With r2SCAN on HSE06 geometries, we obtain for Na_Hf in monoclinic hafnium dioxide [P21/c, no. 14] (charge -2, spin 1/2, about C1 symmetry, nucleus: Hf with 7 O at 2.03 to 2.31 Å, 2.04 Å from the atom with the most spin) (remark: this charge is never the stable one; the isotropic part lacks core polarization) an isotropic ¹⁷⁷Hf hyperfine coupling a of -22.2 MHz and an axial ¹⁷⁷Hf hyperfine coupling b (A∥ = a + 2b) of 1.10 MHz.